Computed values

| Compound | Symmetry | Functional | Remark | Alloy formation enthalpy from the Pm parent compounds SnGe3STe3 and SnGe3SSe3 [meV/atom] |
|---|---|---|---|---|
| monoclinic ordered Sn0.25Ge0.75S0.25Te0.25Se0.5 | Pm, #6 | PBEsol | doubtful: the cell and its end members may not have kept one structure | -6.201 |